HSE06 gives Ir2Si (P-62m) a calculated electronic band gap of 0.00 eV.